Calculated properties

AbBcA BaCcB to AbBcA CbAaC sliding transition in a bilayer of α-In2Se3-type In2S3 with the fourfold sides outward, compressive normal stress of 4 GPa across the layers, letters run bottom to top, capital letters denote anions | HSE06-D3(BJ) on r²SCAN+rVV10 geometries (remark: not checked against measurements; a layer's own planes slip at some shifts, so it may keep its form only by symmetry) | change in the electrostatic potential step (vacuum above minus below) 14.3 mV | switchable 2D polarization (half the magnitude of the change in the vertical dipole per area) 0.063 pC/m
parallel bilayer GaSe-type GaTe, AbbA BccB to AbbA CaaC sliding pathway, bottom-up stacking notation, uppercase anions | HSE06-D3(BJ) on r²SCAN+rVV10 geometries (remark: not checked against measurements) | change in the electrostatic potential step (vacuum above minus below) 74.9 mV | switchable 2D polarization (half the magnitude of the change in the vertical dipole per area) 0.331 pC/m
bilayer of α-In2Se3-type In2Te3 (fourfold side down) sliding from AbBcA BcCaB to AbBcA CaAbC stacking, bottom-up stacking notation, uppercase anions | DFT (LDA) (remark: not checked against measurements; rough, as the gap is nearly or fully closed; a layer's own planes slip at some shifts, so it may keep its form only by symmetry) | change in the electrostatic potential step (vacuum above minus below) 50.2 mV | switchable 2D polarization (half the magnitude of the change in the vertical dipole per area) 0.222 pC/m | peak interlayer shear stress (out of AbBcA BcCaB stacking) 612 MPa
bilayer of GaSe-type GaInS2 (S-Ga-In-S from the bottom) on PtSe2 sliding from AbC AbbA to AbC BccB stacking, stacking listed bottom to top, anions in uppercase, layers strained to a common in-plane lattice constant | HSE06-D3(BJ) on r²SCAN+rVV10 geometries (remark: not checked against measurements) | change in the electrostatic potential step (vacuum above minus below) -78.8 mV | switchable 2D polarization (half the magnitude of the change in the vertical dipole per area) 0.349 pC/m
PtSSe (S-Pt-Se from the bottom) on HfS2 bilayer sliding from AbC AcB to AbC BaC stacking, stacking listed bottom to top, anions in uppercase, layers strained to a common in-plane lattice constant | HSE06-D3(BJ) on r²SCAN+rVV10 geometries (remark: not checked against measurements) | change in the electrostatic potential step (vacuum above minus below) -93.5 mV | switchable 2D polarization (half the magnitude of the change in the vertical dipole per area) 0.414 pC/m